First-principles data

- initially bare α-Al2O3(0001), after adsorbing 5.1 HF per nm², 1.37 nm² cell: r²SCAN+rVV10 (remark: a rebuilt layer, which a real surface needn't reach) initial mean Bader charge on lifted surface O with 1 bonds to added H -1.71 e, final mean Bader charge on lifted surface O with 1 bonds to added H -1.48 e, mean interatomic distance r(O–Al) in the unmodified structure for back bonds that remain intact when surface O binds 1 added H and is lifted 1.687 Å, mean intact O–Al back-bond length after modification for a raised surface O atom bound to 1 added H 1.789 Å
- surface obtained by adsorbing 1.7 HCl per nm² on the bare (101) face of anatase TiO2, 1.16 nm² cell: r²SCAN+rVV10 initial-state mean Bader charge of the surface oxygen atoms that go on to bond 1 added H -1.04 e, mean net atomic charge (Bader) after modification, surface O with 1 added H neighbours -1.23 e, mean d(O–Ti) of intact back bonds, pre-modification, surface O receiving 1 added H 1.829 Å, final mean length of surviving O–Ti back bonds at surface O coordinated by 1 added H 1.990 Å
- a rearranged form of bare monoclinic HfO2(001), after adsorbing 0.9 HBr per nm², 1.05 nm² cell: r²SCAN+rVV10 initial-state mean Bader charge of the surface hafnium atoms that go on to bond 1 added Br 2.66 e, mean net atomic charge (Bader) after modification, surface Hf with 1 added Br neighbours 2.66 e, mean d(Hf–O) of intact back bonds, pre-modification, surface Hf receiving 1 added Br 2.083 Å, final mean length of surviving Hf–O back bonds at surface Hf coordinated by 1 added Br 2.123 Å
- fully dehydroxylated, siloxane-bridged α-quartz SiO2(0001) following uptake of 3.5 HBr/nm² on the clean surface, 1.44 nm² cell: r²SCAN+rVV10 (remark: a rebuilt layer, which a real surface needn't reach) initial-state mean Bader charge of the surface silicon atoms that go on to bond 1 added Br 3.35 e, mean net atomic charge (Bader) after modification, surface Si with 1 added Br neighbours 3.25 e, mean d(Si–O) of intact back bonds, pre-modification, surface Si receiving 1 added Br 1.607 Å, final mean length of surviving Si–O back bonds at surface Si coordinated by 1 added Br 1.617 Å
- I-covered Ag(111) at a coverage of 4.6 I atoms/nm², starting from the clean surface, 0.86 nm² cell: r²SCAN+rVV10 initial-state mean Bader charge of the surface silver atoms that go on to bond 1 added I -0.02 e, mean net atomic charge (Bader) after modification, surface Ag with 1 added I neighbours 0.09 e, avg. Ag-Ag back bond length, surface before modification, intact bonds, surface Ag with 1 added I 2.881 Å, avg. Ag-Ag back bond length, modified surface, intact bonds, surface Ag with 1 added I 2.876 Å
- F-covered Al(100) at a coverage of 0.8 F atoms/nm², starting from the clean surface, 1.27 nm² cell: r²SCAN+rVV10 initial-state mean Bader charge of the surface aluminum atoms that go on to bond 1 added F 0.00 e, mean net atomic charge (Bader) after modification, surface Al with 1 added F neighbours 0.55 e, avg. Al-Al back bond length, surface before modification, intact bonds, surface Al with 1 added F 2.840 Å, avg. Al-Al back bond length, modified surface, intact bonds, surface Al with 1 added F 2.868 Å
- initially bare NiAl(110), after adsorbing 4.3 Br per nm², 0.92 nm² cell: r²SCAN+rVV10 initial-state mean Bader charge of the surface nickel atoms that go on to bond 1 added Br -1.81 e, mean net atomic charge (Bader) after modification, surface Ni with 1 added Br neighbours -1.55 e, mean d(Ni–Al) of intact back bonds, pre-modification, surface Ni receiving 1 added Br 2.448 Å, final mean length of surviving Ni–Al back bonds at surface Ni coordinated by 1 added Br 2.459 Å
- chlorine-terminated (100) surface of Si0.5Ge0.5 in the 2×1 reconstruction, each dimer atom singly capped, following adsorption of 3.3 oxygen atoms per square nanometer, 1.23 nm² cell: r²SCAN+rVV10 (remark: a rebuilt layer, which a real surface needn't reach; one random arrangement of the alloy) initial-state mean Bader charge of the surface silicon atoms that go on to bond 1 added O 0.16 e, mean net atomic charge (Bader) after modification, surface Si with 1 added O neighbours 1.07 e, initial average length of the back bonds to germanium and silicon left intact by the modification, for surface silicon that binds 1 of the introduced oxygen atoms 2.384 Å, mean bond length of the unbroken Si–Ge and Si–Si backbonds after surface modification (surface Si bound to 1 of the added O atoms) 2.363 Å
- silicon (100) surface, initially bare with p(2×2) buckled dimers, after adsorption of 6.8 × 10¹⁴ HBr molecules/cm², 1.18 nm² cell: r²SCAN+rVV10 (remark: a rebuilt layer, which a real surface needn't reach) initial-state mean Bader charge of the surface silicon atoms that go on to bond 1 added H -0.10 e, avg. Si-Si back bond length, surface before modification, intact bonds, surface Si with 1 added H 2.367 Å, avg. Si-Si back bond length, modified surface, intact bonds, surface Si with 1 added H 2.353 Å
- (010) face of orthorhombic NiSi (Pnma, b shortest), initially bare, with bromine adsorbed at an areal density of 10.6 atoms nm⁻², 1.13 nm² cell: r²SCAN+rVV10 (remark: a rebuilt layer, which a real surface needn't reach; the starting surface has a lower form) initial mean Bader charge on lifted surface Si with 3 bonds to added Br 0.30 e, final mean Bader charge on lifted surface Si with 3 bonds to added Br 1.90 e, mean interatomic distance r(Si–Ni) in the unmodified structure for back bonds that remain intact when surface Si binds 3 added Br and is lifted 2.333 Å, mean intact Si–Ni back-bond length after modification for a raised surface Si atom bound to 3 added Br 2.181 Å
- GaN(0001), with OH on three in four of the top Ga atoms and H2O on the rest, after replacing 5.7 OH per nm² by F, 1.05 nm² cell: r²SCAN+rVV10 (remark: the polar slab has an unscreened field; the starting surface has a lower form) initial-state mean Bader charge of the surface gallium atoms that go on to bond 1 added F 1.74 e, mean net atomic charge (Bader) after modification, surface Ga with 1 added F neighbours 1.78 e, mean d(Ga–N) of intact back bonds, pre-modification, surface Ga receiving 1 added F 1.943 Å, final mean length of surviving Ga–N back bonds at surface Ga coordinated by 1 added F 1.939 Å
- (111) surface of cubic bixbyite In2O3, initially clean, following adsorption of 6.8 HBr nm⁻², 1.78 nm² cell: r²SCAN+rVV10 (remark: a rebuilt layer, which a real surface needn't reach) initial mean Bader charge on lifted surface In with 3 bonds to added Br 1.91 e, final mean Bader charge on lifted surface In with 3 bonds to added Br 1.55 e, mean interatomic distance r(In–O) in the unmodified structure for back bonds that remain intact when surface In binds 3 added Br and is lifted 2.146 Å, mean intact In–O back-bond length after modification for a raised surface In atom bound to 3 added Br 2.124 Å
- a rearranged form of fluorinated monoclinic ZrO2(-111), with F, after adsorbing 6.0 HF per nm², 1.33 nm² cell: r²SCAN+rVV10 (remark: a rebuilt layer, which a real surface needn't reach) initial-state mean Bader charge of the surface zirconium atoms that go on to bond 1 added F 2.74 e, mean net atomic charge (Bader) after modification, surface Zr with 1 added F neighbours 2.81 e, average bond length d_avg of unbroken back bonds to F and O (pre-modification, surface Zr that bonds to 1 added F) 2.199 Å, avg. length of intact Zr–F/Zr–O back bonds, after modification, surface Zr with 1 added F 2.169 Å
- initially adsorbate-free β-Ga2O3(010) surface in a rearranged configuration, at an adsorbed HCl loading of 7.3/nm², 1.37 nm² cell: r²SCAN+rVV10 (remark: a rebuilt layer, which a real surface needn't reach) initial mean Bader charge on lifted surface Ga with 3 bonds to added Cl 1.88 e, final mean Bader charge on lifted surface Ga with 3 bonds to added Cl 1.72 e, mean interatomic distance r(Ga–O) in the unmodified structure for back bonds that remain intact when surface Ga binds 3 added Cl and is lifted 1.829 Å, mean intact Ga–O back-bond length after modification for a raised surface Ga atom bound to 3 added Cl 1.937 Å
- AlN(10-10), with one NH2 on each top Al and one H on each top N, after adsorbing 2.2 HCl per nm², 0.93 nm² cell: r²SCAN+rVV10 initial-state mean Bader charge of the surface nitrogen atoms that go on to bond 1 added H -1.55 e, mean net atomic charge (Bader) after modification, surface N with 1 added H neighbours -1.45 e
- rearranged OH-terminated amorphous InGaZnO4 after adsorption of 0.9 HCl/nm², 1.16 nm² cell: r²SCAN+rVV10 (remark: a rebuilt layer, which a real surface needn't reach; one patch of a glass that a learned potential made) initial-state mean Bader charge of the surface indium atoms that go on to bond 1 added Cl 1.98 e, mean net atomic charge (Bader) after modification, surface In with 1 added Cl neighbours 1.92 e, mean d(In–O) of intact back bonds, pre-modification, surface In receiving 1 added Cl 2.209 Å, final mean length of surviving In–O back bonds at surface In coordinated by 1 added Cl 2.220 Å